formula; symmetry; theory; result
Fe3Ni2; R-3m; r²SCAN; "average volume of iron atoms by Bader partitioning 11.3 Å^3; average volume of nickel atoms by Bader partitioning 11.6 Å^3"
Hf3Zr2Sb2; C2/m; r²SCAN; "EFG Vzz (Zr) 6.17 ×10²¹ V/m²; asymmetry parameter of the electric field gradient at Zr 0.58; Zr NQCC (absolute value) 26.3 MHz; Zr NQR frequency ν_NQR (highest line) 7.45 MHz; EFG Vzz (Sb) 8.20 ×10²¹ V/m²; asymmetry parameter of the electric field gradient at Sb 0.47"
Cu2BeGeSe4; I-42m; r²SCAN; "EFG Vzz (Cu) -2.12 ×10²¹ V/m²; asymmetry parameter of the electric field gradient at Cu 0.00; Cu NQCC (absolute value) 11.3 MHz; Cu NQR frequency ν_NQR (highest line) 5.63 MHz; EFG Vzz (Be) 0.05 ×10²¹ V/m²; asymmetry parameter of the electric field gradient at Be 0.00"
K3AgSe2; R-3c; r2SCAN+rVV10; CBM effective mass 0.38 m0